rev-vdW-DF2 gives Ru_Mo in MoSi$_2$(110) (tetragonal, Mo/Si termination, site depth 0.1 Å) a h_Ru above the clean-surface top atomic plane of -0.29 Å, a distance of Ru from the ideal lattice position of 0.19 Å, a distance from the ruthenium atom to its nearest silicon neighbor of 2.39 Å, a partial charge on Ru from Bader analysis of -0.90 e and a greatest distance moved by a host atom of 0.06 Å.